Simulation summary

With HISS + one-dimensional multiphonon theory with HSE06 coupling, we obtain for an In-site vacancy next to N replacing O in bixbyite In2O3 (on the In site with 6 O neighbours at a mean 2.19 Å, net spin 0 μB at charge +2 and 1 μB at charge +1) (remark: it has rearranged away from the named sites; one charge is never the lowest (negative U); the host also self-traps holes; the repulsion is overstated; such values missed their lab check badly, and real capture can be far faster) a direct multiphonon capture cross-section at 300 K (hole capture at charge +1) of 2.3e-24 cm². With DD-r2SCAN + one-dimensional multiphonon theory with HSE06 coupling, we obtain for Zn on Y's site in cubic Y2O3 in Ia-3 (on the Y site with 6 O neighbours at a mean 2.28 Å, net spin 3 μB at charge +2 and 2 μB at charge +1, in a metastable form at charge +2) (remark: the same atoms are lower as another defect; the carrier changes its orbital on the way; the host also self-traps holes; from an extrapolated curve; such values missed their lab check badly, and real capture can be far faster) a direct multiphonon capture cross-section at 300 K (hole capture at charge +1) of 7.2e-19 cm². With HISS + one-dimensional multiphonon theory with HSE06 coupling, we obtain for Te replacing O in corundum (Al2O3) (net spin 1 μB at charge +3 and 0 μB at charge +2, in a metastable form at charge +3) (remark: one charge is never the lowest (negative U); the repulsion is overstated; depends on where the coupling is taken; such values missed their lab check badly, and real capture can be far faster) a direct multiphonon capture cross-section at 300 K (hole capture at charge +2) of 2.1e-23 cm². Calculations on C replacing O in rutile SnO2 in No. 136 (net spin 1 μB at charge +3 and 0 μB at charge +2) with HSE06 + one-dimensional multiphonon theory (remark: it has rearranged away from the named sites; the same atoms are lower as another defect; one vibration describes it poorly; from an extrapolated curve; other routes probably dominate; such values missed their lab check badly, and real capture can be far faster) yield a direct multiphonon capture cross-section at 300 K (electron capture at charge +3) of 5.3e-19 cm², a direct multiphonon capture cross-section at 450 K (electron capture at charge +3) of 3.3e-17 cm², a direct multiphonon capture coefficient at 300 K (electron capture at charge +3) of 1.3e-11 cm³/s and an activation energy of the capture cross-section near 300 K (electron capture at charge +3) of 0.33 eV. With HSE06 + one-dimensional multiphonon theory, we obtain for Fe on Ga's site next to Ge on Ga's site in wurtzite GaN in P63mc (net spin 5 μB at charge +1 and 4 μB at charge 0) (remark: other routes probably dominate; such values missed their lab check badly, and real capture can be far faster) a direct multiphonon capture cross-section at 300 K (electron capture at charge +1) of 1.3e-16 cm², a direct multiphonon capture cross-section at 150 K (electron capture at charge +1) of 2.2e-16 cm², a direct multiphonon capture cross-section at 450 K (electron capture at charge +1) of 1.1e-16 cm², a direct multiphonon capture coefficient at 300 K (electron capture at charge +1) of 3.4e-09 cm³/s, an activation energy of the capture cross-section near 300 K (electron capture at charge +1) of -0.01 eV and a direct multiphonon capture cross-section at 300 K (hole capture at charge 0) of 1.3e-24 cm². With r2SCAN + one-dimensional multiphonon theory with HSE06 coupling, we obtain for Bi on a lattice site next to Au on a lattice site in diamond cubic Si (net spin 0 μB at charge 0 and 1 μB at charge -1) (remark: the spin is unsure; from an extrapolated curve; other routes probably dominate; such values missed their lab check badly, and real capture can be far faster) a direct multiphonon capture cross-section at 300 K (hole capture at charge -1) of 2e-19 cm². With HSE06 + one-dimensional multiphonon theory, we obtain for a H interstitial defect next to a Si-site vacancy in zinc-blende Si0.5Ge0.5 (an ordered alloy, net spin 2 μB at charge -1 and 1 μB at charge -2) (remark: the spin is unsure; from an extrapolated curve; such values missed their lab check badly, and real capture can be far faster) a direct multiphonon capture cross-section at 300 K (electron capture at charge -1) of 1.3e-16 cm², a direct multiphonon capture cross-section at 150 K (electron capture at charge -1) of 4.8e-17 cm², a direct multiphonon capture cross-section at 450 K (electron capture at charge -1) of 1.9e-16 cm², a direct multiphonon capture coefficient at 300 K (electron capture at charge -1) of 2.7e-09 cm³/s and an activation energy of the capture cross-section near 300 K (electron capture at charge -1) of 0.03 eV. Calculations on Ta replacing Ga in β-Ga2O3 in No. 12 (on the Ga site with 6 O neighbours at a mean 2.00 Å, net spin 0 μB at charge +2 and 1 μB at charge +1) with DD-r2SCAN + one-dimensional multiphonon theory with HSE06 coupling (remark: other routes probably dominate; near or past the s-wave limit, so it only shows fast capture; such values missed their lab check badly, and real capture can be far faster) yield a direct multiphonon capture cross-section at 300 K (electron capture at charge +2) of 7.2e-13 cm². With r2SCAN + one-dimensional multiphonon theory with HSE06 coupling, we obtain for Sn on Hf's site next to interstitial H in monoclinic HfO2 in P21/c (net spin 1 μB at charge -2 and 0 μB at charge -3) (remark: one charge is never the lowest (negative U); the pair isn't bound at some charges; such values missed their lab check badly, and real capture can be far faster) a direct multiphonon capture cross-section at 300 K (electron capture at charge -2) of 2.3e-18 cm². Calculations on Be replacing Si in 3C-SiC in No. 216 (net spin 2 μB at charge 0 and 1 μB at charge -1) with HISS + one-dimensional multiphonon theory with HSE06 coupling (remark: the spin is unsure; the carrier changes its orbital on the way; from an extrapolated curve; such values missed their lab check badly, and real capture can be far faster) yield a direct multiphonon capture cross-section at 300 K (electron capture at charge 0) of 3.8e-20 cm². With r2SCAN + one-dimensional multiphonon theory with HSE06 coupling, we obtain for Pb replacing Zr in monoclinic ZrO2 in No. 14 (net spin 1 μB at charge -1 and 0 μB at charge -2) (remark: one charge is never the lowest (negative U); the host also self-traps holes; other routes probably dominate; depends on where the coupling is taken; such values missed their lab check badly, and real capture can be far faster) a direct multiphonon capture cross-section at 300 K (hole capture at charge -2) of 3.8e-20 cm². Calculations on the B–vacancy pair in diamond-cubic Ge (net spin 1 μB at charge -2 and 0 μB at charge -3) with HSE06 + one-dimensional multiphonon theory (remark: the pair isn't bound at some charges; less sure for a partly filled level; depends on the cell's size; other routes probably dominate; such values missed their lab check badly, and real capture can be far faster) yield a direct multiphonon capture cross-section at 300 K (electron capture at charge -2) of 3.8e-17 cm², a direct multiphonon capture cross-section at 150 K (electron capture at charge -2) of 5.4e-18 cm², a direct multiphonon capture cross-section at 450 K (electron capture at charge -2) of 7.8e-17 cm², a direct multiphonon capture coefficient at 300 K (electron capture at charge -2) of 9.6e-10 cm³/s and an activation energy of the capture cross-section near 300 K (electron capture at charge -2) of 0.06 eV.